Calculated properties

triclinic Mo₃O₃Cl₁₁ in P1, element: Mo / PBEsol+U+V / mean Hubbard parameter U from linear-response calculations 3.43 eV / average metal–ligand intersite Hubbard V from linear response 0.43 eV / d-orbital contribution to the valence band maximum from PBEsol+U+V 33 %